Computed values

When the reaction Si-O + HCl → Si-Cl + H-O of one molecule with one Si-O bond in Si₄O₅N₂ (amorphous) (attack on Si bonded to 3 O and 1 N, cleaving one typical 1.64 Å bond to O that bridges 2 Si at 117°) is calculated with transition-state theory on r2SCAN+rVV10 (remark: not checked against measurements; a learned potential made the glass; no tunnelling or back reaction), the pre-exponential factor including the ZPE term at 900 °C (log10 of the value in s⁻¹) is 12.1.
We ran r2SCAN+rVV10//rev-vdW-DF2 on the reaction Pt(CH3)3(Cp)* → Pt(CH3)2(Cp)* + CH3* on Si-terminated PtSi(011) (axes b < a < c) precovered with 2.5 H per nm² (surface cell area 1.58 nm²) (remark: the same calculation in rev-vdW-DF2 missed its lab check on clean surfaces' barriers; any barrier to entering the layer is left out; only an estimate, as no saddle converged) and found that its apparent activation energy relative to the gas-phase reactant is -0.46 eV.
When the reaction Br(g) → Br(surface) on initially clean Mo(100) after adsorption of 1.3 Br atoms per nm² (0.79 nm² surface cell) is calculated with rev-vdW-DF2//r2SCAN+rVV10 (remark: r2SCAN+rVV10 missed its lab check; a rebuilt layer, which a real surface needn't reach; r2SCAN+rVV10's magnetism here may be an artefact), the cumulative average reaction energy up to this coverage, starting from zero is -4.21 eV.
We ran DFT-HSE06 on the Fe–Li complex (Fe(Ga)–Li(Ga)) in wurtzite GaN in P6₃mc, hexagonal (charge -2, spin 5/2, about Cs symmetry, nucleus: N with 3 Ga at 1.93 to 1.94 Å and 1 Fe at 2.02 Å, 2.02 Å from the atom with the most spin) and found that its ¹⁴N A-tensor eigenvalue of smallest magnitude is 4.97 MHz, its ¹⁴N principal hyperfine coupling constant (middle by magnitude) is 5.13 MHz, its principal ¹⁴N hyperfine coupling constant of largest magnitude is 8.10 MHz and its core-polarization contribution to the ¹⁴N isotropic hyperfine coupling constant is -1.22 MHz.
When GaP (F-43m) with C on 1.56% of the P sites (3.9×10²⁰ cm⁻³) (periodic array of neutral dopants, at the undoped r2SCAN lattice, no spin-orbit coupling) is calculated with TASK on r2SCAN geometries (remark: the same calculation in HSE06 missed its lab check), the calculated doping-induced change in the separation of the host-like conduction and valence band edges is -0.003 eV.
We ran ωB97M-V/SMD//B3LYP-D4 on the reaction of aqueous HF₂⁻ with Si(SiH₃)₃-Cl (a cluster model of Si after halogen etching) that breaks the Si-Cl bond (3 additional explicit water molecules, 1 M etchant, associative mechanism) (remark: this method missed its lab check) and found that its gas-phase electronic component of the free-energy barrier at 25 °C is -109.1 kJ mol⁻¹, its solvation contribution to the Gibbs free energy of activation (implicit solvent, 25 °C) is 66.0 kJ mol⁻¹, its ZPE contribution to ΔG‡ at 25 °C is 9.9 kJ mol⁻¹, its thermal enthalpy term in the activation free energy at 25 °C is 3.1 kJ mol⁻¹ and its activation entropy term −TΔS‡ at 25 °C is 48.1 kJ mol⁻¹.
We ran r2SCAN molecular dynamics on one impact of a neutral 5 eV H atom on bare MgO(100) slab (incident along the normal, aimed at a point 0.1 Å from the highest Mg atom, on a line that passes 0.10 Å from Mg at the top and 0.09 Å from O 2.1 Å below the top, slab at 0 K) (remark: not checked against measurements; one trajectory, not a mean) and found that its KE of reflected H is 4.37 eV, its E_f/E_i of the scattered H is 87.5 %, its exit angle of the scattered H from the surface normal is 20 deg and its θ_scat of reflected H (measured from the incident direction) is 160 deg.
We ran r2SCAN with HSE06 band edges + a polaron self-interaction correction on a Li-for-B substitution in BN in F-43m, cubic (remark: may be too deep; the host's gap may be too narrow) and found that its double acceptor level (2−/1−) above E_v is 2.22 eV and its double acceptor level (2−/1−) below E_c is 3.57 eV.
When Cr_Si at a Lomer edge dislocation in Si in Fd-3m, cubic (Burgers vector 1/2⟨110⟩, line along ⟨110⟩, glide plane (001), core structure: 5/7 ring, one defect per 15.4 Å of line) is calculated with DFT-r2SCAN (remark: the crystal between the cell's cores is strongly sheared), the distance between Cr and its closest neighboring atom at the core, charge -1 is 2.51 angstrom, the net atomic charge of Cr at the dislocation core from Löwdin population analysis, charge state -1 is 0.81 e, the Hirshfeld-projected atomic moment of chromium at the dislocation core for defect charge -1 is 3.40 Bohr magnetons, the distance from the dislocation core center to the most stable site, q = -1 is 2.9 angstrom and the excess Voronoi cell volume in the defect-free core at its preferred segregation site (charge state -1) is 20.7 %.
When IM2 in H2O-driven scission of the Si–N bond of the silicon nitride model cluster Si(NH₂)₃–NH₂ in water (6 further explicit waters, in pure water, associative path; at this point: adduct) is calculated with B3LYP-D4/C-PCM, the d(Si–N) for the bond to the leaving group is 2.075 angstrom, the Si–O distance to the incoming group is 1.745 angstrom and the entering group–reaction centre–leaving group bond angle is 178 deg.
When the reaction Si-O + H2S → Si-SH + H-O of one molecule with one Si-O bond in Si₃₂C₁₆O₄₈H₃₂ supercell representing OSG (SiCOH) with one CH₂ bridge per three oxygen bridges (a single typical 1.63 Å bond between the attacked Si (bound to 4 O) and the leaving O (bound to 2 Si, bond angle 144°)) is calculated with r2SCAN+rVV10 (remark: not checked against measurements; the glass is a bond-switching model), the energy of the pre-reaction complex relative to the gas-phase molecule and the bare glass is -0.48 eV.
When an O atom (bonded to 1 In and 2 Ga; to 1 In and 3 Ga without the defect; 2.90 Å from the defect) at an O vacancy holding one H (charge -1; as H on metal; the missing O was bonded to 3 Ga; nearest metals Ga at 2.0 Å, Ga at 2.2 Å, Ga at 2.2 Å, Ga at 3.4 Å and In at 3.5 Å) in indium gallium oxide (amorphous, 1 In per 5 Ga) is calculated with HSE06 on r2SCAN geometries (remark: such values missed their lab check; a learned potential made the glass; it may ionize in a larger cell; metals trap two of the electrons, and in HSE06 such forms are almost never as stable as charge +1), the ¹⁷O QCC (C_Q) is 3.72 MHz.
We ran DFT-HSE06 on Co on Ti's site in rutile TiO2 in P42/mnm (with the pure elements as reservoirs) (remark: a hybrid suits this metal reservoir poorly; not checked against measurements) and found that its E_form (E_F at midgap) is 6.08 eV, its energetically most favorable charge state, Fermi level halfway between VBM and CBM is -2 e, its ΔE_f(q = +1) with the Fermi energy at the VBM is 7.35 eV, its ΔE_f(q = 0) with the Fermi energy at the VBM is 7.62 eV and its ΔE_f(q = -2) with the Fermi energy at the VBM is 9.50 eV.
We ran DFT-r2SCAN on an O atom (bonded to 1 In and 2 Ga; 3.43 Å from the defect) at an O vacancy holding two H (charge +2; as one H on metal and a hydroxyl; the missing O was bonded to 2 In and 2 Ga; nearest metals Ga at 2.0 Å, In at 2.3 Å, Ga at 2.3 Å, In at 3.0 Å and In at 3.3 Å) in indium gallium oxide (amorphous, 1 In per 1 Ga) (remark: not checked against measurements; a learned potential made the glass; without the cell's charged background, about 0.2 eV higher per unit of positive charge; with the core hole its sign may differ) and found that its ΔE_B(O 1s, initial state) with respect to the pristine-film O average is -0.15 eV and its initial-state O 1s core-level shift (CLS) from the same atom's binding energy in the pristine structure is 0.34 eV.
When an adatom of W on free-standing monolayer WS2 (2H) under 4% biaxial tension is calculated with dielectric-dependent range-separated hybrid r2SCAN (remark: a further charge may be stable), the ground-state charge for electron chemical potential at midgap is 0.00 e, the highest stable charge state is 1 e and the stable charge state, min. is -1 e.
When oxygen-doped SiGe (F-43m) with a dopant concentration of 7.3×10²⁰ atoms/cm³ (3.12% of the germanium replaced) (ordered alloy, periodic array of neutral dopants, at the undoped r2SCAN lattice, site symmetry mm2, no spin-orbit coupling) is calculated with HSE06 on r2SCAN geometries (remark: not checked against measurements), the calculated undoped host band gap is 1.091 eV.
When an In atom (with a share of the trapped electrons; neighbours O at 2.12, 2.20 and 2.26 Å; nearest metal Ga at 2.88 Å; 1.81 Å from the defect) at an O vacancy (charge 0; the missing O was bonded to 2 In and 2 Ga; nearest metals In at 1.8 Å, Ga at 1.8 Å, In at 2.1 Å, Ga at 2.3 Å and Ga at 3.7 Å) in indium gallium oxide (amorphous, 2 In per 1 Ga) is calculated with DFT-r2SCAN (remark: a learned potential made the glass), the change in s-orbital occupation in the atomic sphere relative to the same atom in the defect-free structure is 0.19.
We ran RPBE on r2SCAN+rVV10 geometries on a short-circuited Au(001)/KNbO₃(001)/Au(001) capacitor with a tetragonal P4mm film (thickness 16 cation planes, NbO₂ at the lower interface and KO at the upper, fcc Au at the film's in-plane lattice constant, abrupt interfaces, one domain, P↑ pointing at the top interface) (remark: the same calculation in HSE06 missed its lab check; sensitive to the k-mesh; a band edge is near the Fermi level in r2SCAN+rVV10, so carriers may spill into the film) and found that its Φ_n (P pointing away from the interface) is 0.04 eV, its electron Schottky barrier height with polarization pointing toward the interface is 1.13 eV, its p-type Schottky barrier with polarisation pointing away from the interface is 1.61 eV and its p-type SBH (polarization into the interface) is 0.52 eV.
We ran binary-encounter-Bethe (BEB) theory on G0W0 levels//ωB97X-D3(BJ) on gaseous IrH(chd) (name: (1,3-cyclohexadiene)hydridoiridium) (remark: not checked against measurements) and found that its 50 eV total electron ionisation (EI) cross-section is 23.3 Å², its 70 eV total electron ionisation (EI) cross-section is 24.1 Å², its 100 eV total electron ionisation (EI) cross-section is 23.2 Å², its 200 eV total electron ionisation (EI) cross-section is 18.2 Å², its 500 eV total electron ionisation (EI) cross-section is 10.6 Å² and its 1000 eV total electron ionisation (EI) cross-section is 6.39 Å².
When a W-for-Bi substitution in rhombohedral Bi₂Te₃ (μ_i = μ_i(pure element) for every species) is calculated with r2SCAN+rVV10 with HSE06 band edges (remark: not checked against measurements), the E_form (E_F at midgap) is 2.09 eV and the energetically most favorable charge state, Fermi level halfway between VBM and CBM is 0.00 e.
We ran binary-encounter-Bethe (BEB) theory on G0W0 levels//ωB97X-D3(BJ) on gaseous PH2(NMe2) (name: (dimethylamino)phosphine) (remark: not checked against measurements) and found that its electron-impact ionization rate constant (Maxwellian EEDF, T_e = 2 eV) is 4.2e-16 m³/s, its electron-impact ionization rate constant (Maxwellian EEDF, T_e = 3 eV) is 3.1e-15 m³/s, its electron-impact ionization rate constant (Maxwellian EEDF, T_e = 5 eV) is 1.9e-14 m³/s and its electron-impact ionization rate constant (Maxwellian EEDF, T_e = 10 eV) is 9.4e-14 m³/s.
We ran RPBE//r2SCAN+rVV10 on the reaction Hf(C2H5)2* + F* + C2H6(g) → Hf(C2H5)3* + HF(g) at a top Hf atom (originally bonded to 6 F) on amorphous HfOF2 (1.39 nm² cell) (remark: not checked against measurements; one site of one small amorphous model) and found that its reaction energy of ligand uptake is 2.84 eV.
We ran r2SCAN-D4/SMD//B3LYP-D4 on NH₃-induced splitting of Al(OH)₂(H₂O)-NHAl(OH)₂(H₂O) (AlN model cluster) at its Al–N bond under aqueous conditions (with 3 extra explicit water molecules and 1 M etchant, route where the new group first attaches to the metal) (remark: this method missed its lab check; the change with temperature is unreliable; the metal has fewer neighbors than in many solids, so may react far more easily than its film; the metal may hold too few waters; ωB97M-V's barriers on metals are below measured ones; forms with a further bridge, which can be much lower, were left out) and found that its per-bond log10 TST rate (rate in s⁻¹) for 1 M etchant at T = 80 °C is 4.0.
When vanadium (V, which isn't a vacancy) on Zr's site in monoclinic ZrO2 in P21/c (net spin 2 μB at charge -1 and 3 μB at charge -2) is calculated with DD-r2SCAN (remark: the host also self-traps holes; such values missed their lab check), the spectral width of the emission at T = 0 K (h⁺ capture, initial q = -2) is 0.54 eV.
We ran DFT-PBEsol on F diffusion along the coincidence interface of Cu(111) with β-Si3N4(0001) (matched at 9:1 surface cells, rotated by 0°, Si3N4 strained by -0.3% and -0.3%) (remark: the same calculation in r2SCAN missed its lab check; an idealized interface) and found that its energy barrier for migration along [-101] of the pair formed by F on a Cu site and a Cu vacancy is 2.16 eV, its energy barrier for migration along [1-21] of the pair formed by F on a Cu site and a Cu vacancy is 2.16 eV, its F_i migration barrier, [-101] direction is 1.86 eV and its F_i migration barrier, [1-21] direction is 1.86 eV.
When the reaction Se-Se + CH3OH → Se-OCH3 + H-Se of one molecule with one Se-Se bond in GeSe₂ (amorphous) (at one 2.38 Å bond picked for a low transition state, with the attacked Se bonded to 1 Ge and 1 Se, and the leaving Se to 1 Ge and 1 Se at an angle of 96° to the bond) is calculated with r2SCAN+rVV10 (remark: barely checked against measurements; a learned potential made the glass; probably about 0.2 eV too low, to judge by coupled cluster on molecules; a higher saddle may lie on the way), the ΔE‡ relative to the molecule's lowest minimum beside the bond is 2.03 eV.
When the band of the bend of OH bonded to Hf and Si (one mode per cell) at the reacting site after the step O-HfCl3* + MeOH → O-HfCl2(OMe)* + HCl (earlier: HfCl4 binds at O-H and loses Cl as HCl) on hydroxylated α-cristobalite SiO₂(101) (single silanols, 4.9 OH/nm²) (cell area 1.6 nm²) is calculated with r2SCAN+rVV10 (remark: such values missed their lab check in r2SCAN+rVV10; the product may have lower forms), the harmonic frequency ω is 1058 cm^-1.
When the Al–N complex (Al(Y)–N(O)) in C-type Y₂O₃ (C1-symmetric defect with net charge +4) is calculated with HSE06 at r2SCAN's lattice, the ⟨d(N–O)⟩ over 2 O neighbors of the defect N is 1.334 angstrom and the ⟨d(Al–O)⟩ over 3 O neighbors of the defect Al is 1.747 angstrom.
When the reaction Pt(CH3)(Cp)* → Pt(CH3)* + (Cp)* on Pt(111) is calculated with optB88-vdW//rev-vdW-DF2 (remark: the same calculation in rev-vdW-DF2 missed its lab check; an adsorbate's ring lies on the surface, and has nearly left its metal; the saddle has no imaginary mode on a rigid slab), the E_a from the adsorbed reactant is 0.33 eV.
When a Ga atom (bonded to 4 O; 3.17 Å from the defect) at interstitial H (charge -1; as a hydroxyl; nearest metals Ga at 2.3 Å, In at 2.7 Å, In at 2.8 Å, In at 3.1 Å and Ga at 3.2 Å) in amorphous 2:3:1 indium-gallium-zinc oxide is calculated with DFT-r2SCAN (remark: such values missed their lab check; a learned potential made the glass; it may ionize in a larger cell; metals trap two of the electrons, and in HSE06 such forms are almost never as stable as charge +1), the ⁷¹Ga quadrupole coupling C_Q (eQV_zz/h) is -24.1 MHz and the quadrupolar asymmetry is 0.29.
We ran PBEsol on HSE06 geometries on an Au-for-Si substitution in 3C-SiC (3C polytype, charge +2, spin 1/2, about C3v symmetry, nucleus: Au with 4 C at 2.09 to 2.10 Å, part of the defect, 2.1 Å from the atom with the most spin) (remark: transition-metal guests' couplings missed their lab check; the orbital term is left out, and may be large) and found that its A_iso(¹⁹⁷Au) is -30.7 MHz and its b(¹⁹⁷Au) (A_∥ = A_iso + 2b) is 20.2 MHz.
We ran r2SCAN+rVV10//rev-vdW-DF2 on W(CH3)6 adsorbed on Si-terminated tetragonal WSi2(112) precovered with 6.4 Cl per nm² (1.24 nm² cell) (remark: the layer has a lower arrangement that the search missed; may include a further rebuilding of the surface; a rough estimate, and no saddle; the path's top lies elsewhere) and found that its penetration barrier through the adlayer, relative to the gas-phase molecule is 1.72 eV.